{"compound": "In-Ga-Zn oxide (amorphous, 1:3:6 metal atomic ratio)", "system": "O atom (bonded to 1 In, 1 Ga and 2 Zn; 2.89 Å from the defect) at interstitial H (charge -1; as a hydroxyl; nearest metals Zn at 2.3 Å, Zn at 2.3 Å, Zn at 2.6 Å, Zn at 2.7 Å and In at 2.8 Å)", "method": "HSE06 on r2SCAN geometries", "remark": "such values missed their lab check; a learned potential made the glass; metals trap two of the electrons, and in HSE06 such forms are almost never as stable as charge +1", "quadrupole coupling C_Q of ¹⁷O [MHz]": 4.15}
{"compound": "Pca2_1 HfO₂ (101) slab in vacuum (8 cation layers)", "system": "polar axis along c, under +3% biaxial strain, clean surfaces", "method": "r2SCAN+rVV10", "remark": "not checked against measurements; includes the effect of the field from its faces' net charge; it may have no barrier to the lower form; only metastable", "energy above the lowest structure found for this film [meV per cation]": 61}
{"compound": "zinc-blende SiGe", "space_group": "F-43m", "system": "interstitial Mn, an ordered alloy, charge 0, spin 3/2, about C3v symmetry, nucleus: Si with 4 Ge at 2.38 to 2.40 Å, 4.64 Å from the atom with the most spin, mean of 3 alike", "method": "PBEsol on HSE06 geometries", "remark": "the ground state is unsure", "net spin on the atom (in its Voronoi cell) [electrons]": 0.001}
{"compound": "alpha-cristobalite SiO₂ (101) surface, single silanol coverage 4.9 /nm²", "system": "reaction O-H* + VCp2 → O-V(C5H5)* + CpH (first ligand exchange), slab model with a 1.63 nm² lateral cell", "method": "r2SCAN+rVV10", "zero-point correction to the activation barrier (from the adsorbed state) [eV]": -0.15, "zero-point correction to the transition-state energy (relative to the separated reactants) [eV]": -0.14, "zero-point correction to the adsorption energy before reaction [eV]": 0.01}
{"compound": "bare Ru(0001)", "system": "ordered monolayer of the thiol C6HF5S (R-SH → RS* + ½ H2, R = pentafluorophenyl), 3.17 molecules per nm², 2 per cell", "method": "BEEF-vdW on rev-vdW-DF2 geometries", "remark": "not checked against measurements", "work function of the uncoated surface [eV]": 5.23}
{"compound": "*MoO₂Br₂ → *MoOBr₂ + *O on NH*-precovered Mo(110), 10.7 NH* nm⁻²", "system": "slab area 1.12 × 10⁻¹⁴ cm² per cell", "method": "optB88-vdW//rev-vdW-DF2", "remark": "the same calculation in rev-vdW-DF2 missed its lab check on clean surfaces' barriers; the layer rearranges into a higher form than its reference, and a lower one may exist; the barrier may be far too high, as the path may not begin at the reactant's lowest pose", "activation barrier from the adsorbed reactant [eV]": 1.22}
{"compound": "h-boron nitride", "system": "silicon-vacancy pair (Si(B)–Va(N)), at the measured lattice, charge -1, spin 1/2, about C2 symmetry, nucleus: B with 2 N at 1.43 to 1.48 Å and 1 Si at 1.96 Å, 1.96 Å from the atom with the most spin, mean of 2 alike", "method": "HSE06 hybrid DFT", "remark": "in a test radical the isotropic part was over 25% off the all-electron value", "principal ¹¹B hyperfine value (smallest in size) [MHz]": 12.2, "principal ¹¹B hyperfine value (middle in size) [MHz]": 17.2, "principal ¹¹B hyperfine value (largest in size) [MHz]": 51.0, "core-polarization part of the isotropic ¹¹B hyperfine coupling [MHz]": -10.0}
{"compound": "Si-terminated HfSi(210) slab with CH₃F adsorbed (bulk axes b < c < a)", "method": "optB88-vdW//rev-vdW-DF2", "remark": "the same calculation in rev-vdW-DF2 missed its lab check on binding energies", "harmonic free energy of adsorption at 10 Pa (200 °C) [eV]": 0.42, "harmonic free energy of adsorption at 10 Pa (300 °C) [eV]": 0.63, "harmonic free energy of adsorption at 10 Pa (400 °C) [eV]": 0.84}
{"compound": "F-substituted hexagonal La₂O₃(0001), initially bare, with 5.8 O per nm² each swapped for 2 F", "system": "reaction O(surface) + 2 HF(g) → 2 F(surface) + H2O(g), periodic surface cell, 1.20 nm² in area", "method": "rev-vdW-DF2//r2SCAN+rVV10", "remark": "not checked against measurements; a rebuilt layer, which a real surface needn't reach; the slab may be too thin", "mean reaction energy (from zero up to this coverage) [eV]": -3.12, "mean reaction energy (from 3.3 per nm² up to this coverage) [eV]": -3.31}
{"compound": "Si(001)/SiO₂/Hf₀.₅Zr₀.₅O₂ stack", "system": "interstitial H (charge -1; 7.4 Å into the Si from the Si/SiO2 interface at the channel's lower face; nearest its centre are H at 0.0 Å, Si at 1.7 Å and Si at 2.4 Å) in a stack", "method": "PBEsol on HSE06 geometries", "remark": "atoms' shifts narrowly missed their lab check; one small model of the interface", "initial-state Si 2p binding-energy shift caused by the defect (mean over 2 atoms 2.9 Å from the defect's centre) [eV]": -0.23, "initial-state Si 2p binding-energy shift caused by the defect (one atom 4.2 Å from the defect's centre) [eV]": -0.49, "initial-state Si 2p binding-energy shift caused by the defect (one atom 4.3 Å from the defect's centre) [eV]": -0.22, "initial-state Si 2p binding-energy shift caused by the defect (mean over 2 atoms 4.4 Å from the defect's centre, the lower in value of 2 sorts there) [eV]": -0.21, "initial-state Si 2p binding-energy shift caused by the defect (one atom 4.4 Å from the defect's centre, the higher in value of 2 sorts there) [eV]": -0.17, "initial-state Si 2p binding-energy shift caused by the defect (one atom 4.5 Å from the defect's centre) [eV]": -0.19}
{"compound": "bare Cu(110)", "system": "surface Cu atom (bonded to 7 Cu, and to Si of the adsorbate; level with the adsorbate-free surface's top heavy atom; one of 2 alike) beside the adsorbed product of the step SiH2Cl2 → SiH2Cl* + Cl*, coverage 0.93 per nm²", "method": "RPBE ΔSCF on r2SCAN+rVV10 geometries", "remark": "its lab check passed, but had no case like this; the product may have lower forms", "core-level Cu 2p3/2 binding energy (from the Fermi level, calibrated to one measured line) [eV]": 932.59, "core-level Cu 2p3/2 binding-energy shift (relative to the substrate's own line) [eV]": -0.22}
{"compound": "hydroxylated α-Al₂O₃(0001), with 15.3 bridging OH per nm²", "system": "reaction O-H* + NbF5 → O-NbF4* + HF (first ligand exchange), simulation box cross-sectional area: 1.37 nm2", "method": "r2SCAN+rVV10", "remark": "so low a frequency is only rough", "lower bound on the transition state's imaginary frequency [cm-1]": 181}